Simulation summary

LAK ΔSCF on r2SCAN geometries run on amorphous indium zinc oxide with an atomic In:Zn ratio of 5:1, In atom (with a share of the trapped electrons; neighbours O at 2.10, 2.25, 2.25, 2.44 and 2.44 Å; nearest metal In at 2.78 Å; 3.85 Å from the defect) at interstitial H (charge -1; as a hydroxyl; nearest metals In at 2.7 Å, In at 2.7 Å, In at 2.9 Å, In at 3.3 Å and In at 3.3 Å) (remark: not checked against measurements; a learned potential made the glass; metals trap two of the electrons, and in HSE06 such forms are almost never as stable as charge +1; includes a lasting rearrangement of the glass; without the cell's charged background, about 0.2 eV higher per unit of positive charge) finished: core-level In 3d binding-energy shift (relative to its element's mean in the defect-free film) = -0.15 eV
r2SCAN ΔSCF run on amorphous indium gallium oxide with an atomic In:Ga ratio of 1:2, In atom (neighbours O at 2.04, 2.07, 2.13, 2.23, 2.33 and 2.59 Å; nearest metal Ga at 3.15 Å; 2.71 Å from the defect) at interstitial H (charge +1; as a hydroxyl; nearest metals Ga at 2.5 Å, Ga at 2.7 Å, Ga at 2.7 Å, In at 2.7 Å and Ga at 3.3 Å) (remark: not checked against measurements; a learned potential made the glass; without the cell's charged background, about 0.2 eV higher per unit of positive charge) finished: core-level In 3d binding-energy shift (relative to its element's mean in the defect-free film) = 0.01 eV
HSE06 ΔSCF on r2SCAN geometries run on amorphous indium zinc oxide with an atomic In:Zn ratio of 1:3, In atom (neighbours O at 2.07, 2.09, 2.09, 2.13 and 2.27 Å; nearest metal Zn at 3.03 Å; 2.8 Å from the defect) at interstitial H (charge +1; as a hydroxyl; nearest metals Zn at 2.4 Å, Zn at 2.5 Å, Zn at 2.7 Å, In at 2.8 Å and Zn at 3.0 Å) (remark: not checked against measurements; a learned potential made the glass; without the cell's charged background, about 0.2 eV higher per unit of positive charge) finished: core-level In 3d binding-energy shift (relative to its element's mean in the defect-free film) = 0.26 eV
LAK ΔSCF on r2SCAN geometries run on amorphous indium gallium oxide with an atomic In:Ga ratio of 3:1, In atom (neighbours O at 2.00, 2.04, 2.10 and 2.14 Å; nearest metal Ga at 3.25 Å; 2.12 Å from the defect) at an O vacancy (charge +2; the missing O was bonded to 3 In and 1 Ga; nearest metals In at 2.1 Å, In at 2.2 Å, In at 2.6 Å, Ga at 2.6 Å and In at 3.6 Å) (remark: not checked against measurements; a learned potential made the glass; without the cell's charged background, about 0.2 eV higher per unit of positive charge) finished: core-level In 3d binding-energy shift (relative to its element's mean in the defect-free film) = 0.43 eV
LAK ΔSCF on r2SCAN geometries run on amorphous In-Ga-Zn oxide (In:Ga:Zn = 2:3:1), metal with a share of the trapped electrons at interstitial H (charge -1; with two electrons trapped on metals) (remark: not checked against measurements; a learned potential made the glass; without the cell's charged background, about 0.2 eV higher per unit of positive charge; some sites may ionize in a larger cell; some sites aren't minima in HSE06; some sites include a lasting rearrangement of the glass; most sites are probably less stable than at charge +1) finished: core-level In 3d binding-energy shift (relative to its element's mean in the defect-free film, mean over 33 sites where that is In) = -0.51 eV, core-level In 3d binding-energy shift (relative to its element's mean in the defect-free film, lowest of 33 sites where that is In) = -1.37 eV, core-level In 3d binding-energy shift (relative to its element's mean in the defect-free film, highest of 33 sites where that is In) = -0.01 eV, core-level In 3d binding-energy shift (relative to its element's mean in the defect-free film, mean over the 7 sites where it's bonded to 3 O) = -0.41 eV, core-level In 3d binding-energy shift (relative to its element's mean in the defect-free film, mean over the 22 sites where it's bonded to 4 O) = -0.54 eV, core-level In 3d binding-energy shift (relative to its element's mean in the defect-free film, mean over the 4 sites where it's bonded to 5 O) = -0.48 eV